Calculated properties

## C28H20Fe2N4O20Sr (P-1)
r2SCAN+rVV10 shifted to the HSE06 gap results
real part of the refractive index at 589 nm with the electric field 34° off the b axis: 1.68
refractive index at 589 nm in a direction 39° from the a axis: 1.74
real part of the refractive index at 589 nm with the electric field 58° off the b axis: 1.88

## CrAlZnO4 (Imma)
r2SCAN+U shifted to the HSE06 gap results
refractive index along the a axis at 589 nm: 1.91
b-axis refractive index at 589 nm: 1.96
refractive index for 589 nm light polarised parallel to the c-axis: 1.94

## SnAgK2F8 (P-1)
r2SCAN shifted to the HSE06 gap results
refractive index at 589 nm in a direction 45° from the a axis: 1.40
refractive index n for 589 nm light polarised at 22° to the c axis: 1.47
real part of the refractive index at 589 nm with the electric field 44° off the b axis: 1.55

## Hg2O2HBr (Cmmm)
r2SCAN shifted to the HSE06 gap results
refractive index along the a axis at 589 nm: 2.24
b-axis refractive index at 589 nm: 2.20
refractive index for 589 nm light polarised parallel to the c-axis: 2.00

## kyawthuite (bismuth antimonate)
r2SCAN shifted to the HSE06 gap results
b-axis refractive index at 589 nm: 2.22
refractive index n for 589 nm light polarised at 7° to the c axis: 2.24
principal refractive index at 589 nm (axis close to the bc-plane normal): 2.31

## Rh3TeBr7 (P3m1)
r2SCAN+rVV10 shifted to the HSE06 gap results
refractive index at 589 nm (E ⊥ c): 3.27
refractive index for 589 nm light polarised parallel to the c-axis: 3.03

## CeBa2PoO6 (R-3)
r2SCAN shifted to the HSE06 gap results
refractive index at 589 nm (E ⊥ c): 2.34
refractive index for 589 nm light polarised parallel to the c-axis: 2.31

## TcLi5O5 (C2/m)
r2SCAN shifted to the HSE06 gap results
refractive index along the a axis at 589 nm: 1.55
index of refraction at 589 nm almost perpendicular to the ab-plane: 2.14
refractive index at 589 nm nearly normal to the ac plane: 2.38

## EuLa3O4Cl4 (Pmm2)
r2SCAN shifted to the HSE06 gap results
refractive index along the a axis at 589 nm: 2.04
b-axis refractive index at 589 nm: 2.00
refractive index for 589 nm light polarised parallel to the c-axis: 1.93

## Rb2Cu2GeCl6 (C2/m)
r2SCAN+rVV10 shifted to the HSE06 gap results
refractive index n for 589 nm light polarised at 4° to the c axis: 2.02
b-axis refractive index at 589 nm: 2.04
principal refractive index at 589 nm (axis close to the bc-plane normal): 2.13

## NiGa2VO6 (C2/c)
r2SCAN+U shifted to the HSE06 gap results
refractive index at 589 nm in a direction 17° from the a axis: 2.00
b-axis refractive index at 589 nm: 2.02
refractive index n for 589 nm light polarised at 26° to the c axis: 2.28

## Cu2YGdO2Te2 (P4mm)
r2SCAN shifted to the HSE06 gap results
refractive index at 589 nm (E ⊥ c): 3.12
refractive index for 589 nm light polarised parallel to the c-axis: 3.04

## BaMgP2O7 (barium magnesium diphosphate) (P2_1/c)
r2SCAN shifted to the HSE06 gap results
index of refraction at 589 nm almost perpendicular to the ab-plane: 1.62
b-axis refractive index at 589 nm: 1.62
refractive index at 589 nm in a direction 8° from the a axis: 1.63

## NiSnCl6 (P-31c)
r2SCAN+U+rVV10 shifted to the HSE06 gap results
refractive index at 589 nm (E ⊥ c): 1.95
refractive index for 589 nm light polarised parallel to the c-axis: 1.91

## MoCsF4 (P2_1/c)
r2SCAN+U shifted to the HSE06 gap results
index of refraction at 589 nm almost perpendicular to the ab-plane: 1.61
b-axis refractive index at 589 nm: 1.61
refractive index at 589 nm in a direction 5° from the a axis: 1.63

## C5H8N2O4S (P2_1/c)
r2SCAN+rVV10 shifted to the HSE06 gap results
b-axis refractive index at 589 nm: 1.53
refractive index n for 589 nm light polarised at 9° to the c axis: 1.75
principal refractive index at 589 nm (axis close to the bc-plane normal): 1.94

## CuAlTeO6 (P42nm)
r2SCAN shifted to the HSE06 gap results
refractive index at 589 nm (E ⊥ c): 2.81
refractive index for 589 nm light polarised parallel to the c-axis: 2.63

## MgMnIn4S8 (R3m)
r2SCAN shifted to the HSE06 gap results
refractive index at 589 nm (E ⊥ c): 2.62
refractive index for 589 nm light polarised parallel to the c-axis: 2.59

## Y2Sc4Te9 (P-3c1)
r2SCAN+rVV10 shifted to the HSE06 gap results
refractive index at 589 nm (E ⊥ c): 4.28
refractive index for 589 nm light polarised parallel to the c-axis: 4.07

## Rb3Sc(PO4)2 (P-3m1)
r2SCAN shifted to the HSE06 gap results
refractive index at 589 nm (E ⊥ c): 1.66
refractive index for 589 nm light polarised parallel to the c-axis: 1.64

## C32H30S2 (P-1)
r2SCAN+rVV10 shifted to the HSE06 gap results
real part of the refractive index at 589 nm with the electric field 30° off the b axis: 1.72
refractive index n for 589 nm light polarised at 45° to the c axis: 1.96
refractive index at 589 nm in a direction 28° from the a axis: 2.37

## RuCrCa2O6 (C2/m)
r2SCAN+U shifted to the HSE06 gap results
b-axis refractive index at 589 nm: 3.25
refractive index n for 589 nm light polarised at 17° to the c axis: 3.27
refractive index at 589 nm in a direction 19° from the a axis: 3.36

## Cs2CaBr3Cl (Immm)
r2SCAN+rVV10 shifted to the HSE06 gap results
refractive index along the a axis at 589 nm: 1.69
b-axis refractive index at 589 nm: 1.70
refractive index for 589 nm light polarised parallel to the c-axis: 1.71

## Pb2Mn3H2P4O16 (P2_1/c)
r2SCAN+U shifted to the HSE06 gap results
refractive index at 589 nm in a direction 9° from the a axis: 1.79
b-axis refractive index at 589 nm: 1.80
index of refraction at 589 nm almost perpendicular to the ab-plane: 1.80

## UBa2Li2O6 (R-3m)
r2SCAN shifted to the HSE06 gap with spin–orbit coupling results
refractive index at 589 nm (E ⊥ c): 1.91
refractive index for 589 nm light polarised parallel to the c-axis: 1.99

## C7H7ClN4 (P2_1/c)
r2SCAN+rVV10 shifted to the HSE06 gap results
refractive index n for 589 nm light polarised at 5° to the c axis: 1.59
b-axis refractive index at 589 nm: 1.74
principal refractive index at 589 nm (axis close to the bc-plane normal): 1.83

## Al3Sr3Ge2SbO14 (P321)
r2SCAN shifted to the HSE06 gap results
refractive index at 589 nm (E ⊥ c): 1.73
refractive index for 589 nm light polarised parallel to the c-axis: 1.75

## AcNaOCl2 (P4/nmm)
r2SCAN shifted to the HSE06 gap results
refractive index at 589 nm (E ⊥ c): 1.79
refractive index for 589 nm light polarised parallel to the c-axis: 1.77

## Sr2TiMoO6 (C2/m)
r2SCAN+U shifted to the HSE06 gap results
refractive index at 589 nm in a direction 8° from the a axis: 2.62
b-axis refractive index at 589 nm: 2.66
index of refraction at 589 nm almost perpendicular to the ab-plane: 2.86

## Mn2Ca3Si4O14 (C2/c)
r2SCAN+U shifted to the HSE06 gap results
principal refractive index at 589 nm (axis close to the bc-plane normal): 1.74
b-axis refractive index at 589 nm: 1.77
refractive index n for 589 nm light polarised at 6° to the c axis: 1.82

## CdKPO4 (Cmcm)
r2SCAN shifted to the HSE06 gap results
refractive index along the a axis at 589 nm: 1.69
b-axis refractive index at 589 nm: 1.73
refractive index for 589 nm light polarised parallel to the c-axis: 1.71

## AgBS2 (I-42d)
r2SCAN shifted to the HSE06 gap results
refractive index at 589 nm (E ⊥ c): 2.76
refractive index for 589 nm light polarised parallel to the c-axis: 2.65